crystal & space group & theory & remark & result \\
\hline
B2 AlTi & - & WC & doubtful: it includes the strain energy of another functional's geometry & energy relative to the P-6m2 phase -13.99 meV/atom \\
tetragonal Na$_2$K$_3$Br$_5$ & I4/mmm, #139 & PBE & - & CBM effective mass 0.38 m_0 \\